ZrPtS2Se2 (space group Pm)
functional: LDA
remark: doubtful: it includes the strain energy of another functional's geometry
formation energy from the elements: -0.9 eV per atom

Sc2InN3 (space group Immm), +4.5% shear, axes [100] and [010]
functional: HSE
calculated smallest direct gap: 2.844 eV

TiTaC2 (space group P2/m), +1.5% [001] uniaxial strain, lateral dimensions fixed
functional: r²SCAN
mean distance to the closest neighbouring atom: 2.187 angstrom
smallest first-neighbour distance of titanium: 2.176 angstrom
largest Ti–ligand distance in the first coordination shell: 2.237 angstrom

SnGeSi5C5 (space group Cm), (001) biaxial strain, ε = -2%
functional: GGA-PBEsol
mean atomic volume: 16 Å^3/atom